We ran DFT (r2SCAN) on a chlorine dopant on an oxygen site (Cl(O)) in alpha-gallium oxide (R-3c) and found that its Bader charge on Cl for defect charge state q = +1 is -0.63 e.
We ran DFT (LDA) on HfO2:Sn (Pca2₁, Sn on 6.25% of cation sites) (0 GPa, Hf30Sn2O64 quasirandom supercell, single configuration) (remark: not checked against measurements) and found that its BH is 231 GPa and its GH is 118 GPa.
When interstitial Pt in diamond cubic Si (Fd-3m) (charge +1, spin 1/2, about C2h symmetry, nucleus: Si with 4 Si at 2.35 to 2.37 Å, 3.75 Å from the atom with the most spin, mean of 4 alike) is calculated with hybrid DFT (HSE06) (remark: probably depends on the cell's size; the isotropic part lacks core polarization), the eigenvalue of A(²⁹Si) closest to zero is -3.59 MHz, the ²⁹Si hyperfine parameter A2 (principal values ordered by magnitude) is -3.65 MHz and the largest-magnitude principal value of the ²⁹Si hyperfine tensor is -8.96 MHz.
We ran r2SCAN-D4//ωB97X-D3(BJ) on the gas-phase dissociative ionization e⁻ + MoCl3(OMe) → MoCl2(OMe)⁺ + Cl + 2 e⁻ (remark: not checked against measurements) and found that its thermodynamic threshold energy at 0 K is 11.40 eV.
We ran optB88-vdW//rev-vdW-DF2 on CO2 on Si-terminated NbSi2(10-12) (remark: the same calculation in rev-vdW-DF2 missed its lab check on binding energies; the surface itself rearranges; some starts fell apart, so it may be short-lived) and found that its harmonic Gibbs free energy of adsorption at 10 Pa and 200 °C is 0.47 eV, its harmonic Gibbs free energy of adsorption at 10 Pa and 300 °C is 0.71 eV and its harmonic Gibbs free energy of adsorption at 10 Pa and 400 °C is 0.94 eV.
We ran r2SCAN-D4/SMD//B3LYP-D4 on the aqueous cleavage of the Si-Si bond of SiH2-Si on an edge of a ten-atom cage cut from silicon and capped with H, as on a (100) face (a cluster model of silicon) by F⁻ (3 further explicit waters, etchant at 1 mol/L, an alternative to the lowest path found, direct path with no adduct) (remark: this method missed its lab check; rough, as a constrained structure stands in for a saddle) and found that its Gibbs free energy barrier at 25 °C (largest rise from the reactants or any preceding minimum) is 92.4 kJ/mol.
When an isolated system of one neutral chromium atom and one neutral platinum atom (lowest electronic state found, relative to the separated-atom limit) is calculated with scalar-relativistic MP2 (remark: not checked against measurements), the potential energy of interaction with the atoms 0.35 Å apart is 6882.1 eV, the potential energy of interaction with the atoms 0.4 Å apart is 4676.4 eV, the potential energy of interaction with the atoms 0.45 Å apart is 3274.7 eV, the potential energy of interaction with the atoms 0.5 Å apart is 2359.5 eV, the potential energy of interaction with the atoms 0.6 Å apart is 1289.8 eV and the potential energy of interaction with the atoms 0.7 Å apart is 714.0 eV.
We ran RPBE//r2SCAN+rVV10 on the reaction I(g) → I(surface) on Cu(100) slab, initially bare, with I surface coverage of 7.9 atoms per square nanometre (lateral cell area of 1.01 nm²) (remark: r2SCAN+rVV10 missed its lab check; a rebuilt layer, which a real surface needn't reach) and found that its average reaction energy from zero to this coverage is -1.84 eV.